DFT results

MgScGa [P31m, No. 157], point defect V_Ga⁰ (next to 6 Mg and 3 Sc), 27-atom cell, from the pure elements by SCAN (remark: doubtful: it includes the strain energy of another functional's geometry) → E_f 1.99 eV
AgTlI2 [I4/mcm, No. 140], point defect I_i⁰, 32-atom cell, from the pure elements by PBEsol → E_f 1.18 eV
Zr3TiMoC5 [Cm, No. 8], point defect V_C⁰ (site 3 of 5), 30-atom cell, from the pure elements by HSE06 (remark: doubtful: it includes the strain energy of another functional's geometry) → E_f 0.56 eV
TiCu3S4 [P-43m, No. 215], point defect Cu_i⁰, 32-atom cell, from the pure elements by PET-OMat-S (machine-learned potential) → E_f -0.27 eV
ordered Sn0.8Ge0.2S0.9Se0.1 [P1, No. 1], point defect Ge_S⁰ (site 7 of 9), 40-atom cell, from the pure elements by PBEsol → E_f 1.82 eV
RhPt [I41/amd, No. 141], point defect Pt_Rh⁰, 32-atom cell, Pt-rich by r2SCAN+SOC (remark: doubtful: it includes the strain energy of another functional's geometry) → E_f 0.02 eV
Mo4Cr3 [P6/mmm], neutral Cr vacancy, 28-atom cell, Cr-rich by r2SCAN+rVV10 → E_f 2.55 eV
ordered SrZn2In0.5Al1.5 [P-4m2, No. 115], point defect V_Zn⁰ (site 2 of 3), 30-atom cell, from the pure elements by r2SCAN+D3(BJ)-ATM (remark: doubtful) → E_f 1.48 eV
CaCu2Bi2O4Se2 [I4/mmm, No. 139], point defect V_Bi⁰, 33-atom cell, from the pure elements by LDA (remark: doubtful: it includes the strain energy of another functional's geometry) → E_f 7.17 eV
W2Mo [Cmmm], neutral W vacancy (next to 4 Mo and 4 W), 24-atom cell, W-rich by HSE06 (remark: doubtful: it includes the strain energy of another functional's geometry) → E_f 4.27 eV
Zn3GeSb4 [I-42m], neutral Zn vacancy (site 1 of 2), 32-atom cell, from the pure elements by SCAN+rVV10 (remark: doubtful: it includes the strain energy of another functional's geometry) → E_f 1.59 eV
W6PCl17 [Imm2, No. 44], point defect V_W⁰ (8-fold site), 24-atom cell, from the pure elements by optB88-vdW (remark: doubtful: it includes the strain energy of another functional's geometry) → E_f 2.09 eV
KSbO3-type potassium bismuthate, point defect V_K⁰ (3-fold site), 60-atom cell, from the pure elements by PBEsol → E_f 4.38 eV
silver antimony telluride [P-3m1, No. 164], point defect V_Te⁰ (next to 6 Sb), 36-atom cell, from the pure elements by BEEF-vdW (remark: doubtful: it includes the strain energy of another functional's geometry) → E_f -0.68 eV
SrTaNO2 [Pm], neutral Ta vacancy (next to 3 N and 3 O), 30-atom cell, from the pure elements by rSCAN (remark: doubtful: it includes the strain energy of another functional's geometry) → E_f 8.42 eV
ScNiAlO4 [Imma, No. 74], point defect V_O⁰ (2-fold site), 28-atom cell, from the pure elements by HSE06 (remark: not the ground state; doubtful: it includes the strain energy of another functional's geometry) → E_f 5.88 eV
Sr2WAgO6 [C2/m, No. 12], point defect H_i⁰, 30-atom cell, from the pure elements by BEEF-vdW (remark: doubtful: it includes the strain energy of another functional's geometry) → E_f -0.81 eV
ordered Ga1.5Al0.5NSb [P1, No. 1], point defect V_Ga⁰ (site 1 of 6), 32-atom cell, from the pure elements by HSE06 (remark: doubtful: it includes the strain energy of another functional's geometry) → E_f 0.89 eV
TiMo2Se6 [P3m1, No. 156], point defect V_Se⁰ (site 3 of 6), 36-atom cell, from the pure elements by rVV10 → E_f 3.01 eV
Hf4InN3 [P63/mmc, No. 194], point defect H_i⁰, 48-atom cell, from the pure elements by PET-MAD-S 1.6 (machine-learned potential) → E_f -0.07 eV
Cs4H3Br [Pmmm, No. 47], point defect V_Cs⁰ (site 1 of 3), 32-atom cell, from the pure elements by PBEsol → E_f 2.64 eV
Pd2AuAgSn4 [P2/m, No. 10], point defect V_Sn⁰ (next to 2 Ag, 1 Au and 3 Pd), 32-atom cell, from the pure elements by r2SCAN+SOC (remark: doubtful: it includes the strain energy of another functional's geometry) → E_f 1.60 eV
BaPdSn [P213, No. 198], point defect H_i⁰, 24-atom cell, from the pure elements by r²SCAN → E_f -0.10 eV
Ba8AuAg3 [R-3m, No. 166], point defect V_Ba⁰ (next to 2 Ag and 1 Au), 24-atom cell, from the pure elements by PBEsol → E_f 1.58 eV